r2SCAN+rVV10 gives a single Sr atom on unsupported monolayer hexagonal BN with a six-atom ring hole passivated by 6 H, one per rim atom (relaxed adsorption geometry) an atoms-in-molecules (AIM) charge on Sr of 0.26 e, a local magnetic moment on the Sr atom from Hirshfeld partitioning of 0.00 Bohr magnetons, a total magnetic moment of 0 Bohr magnetons and a shortest Sr-N distance of 3.01 Å.
r2SCAN+rVV10 predicts that Sr adatom on free-standing graphene with a divacancy (relaxed adsorption geometry) has an atoms-in-molecules (AIM) charge on Sr of 1.53 e, a local magnetic moment on the Sr atom from Hirshfeld partitioning of 0.00 Bohr magnetons, a total magnetic moment of 0 Bohr magnetons and a shortest Sr-C distance of 2.62 Å.
r2SCAN+rVV10 gives one Sr atom on substrate-free monolayer 1H-MoS₂ with a Mo-centred vacancy complex that includes all six S neighbours, three from each face (relaxed adsorption geometry) an atoms-in-molecules (AIM) charge on Sr of 1.51 e, a local magnetic moment on the Sr atom from Hirshfeld partitioning of 0.04 Bohr magnetons, a total magnetic moment of 4 Bohr magnetons, a shortest Sr-S distance of 3.17 Å and a shortest Sr-Mo distance of 3.61 Å.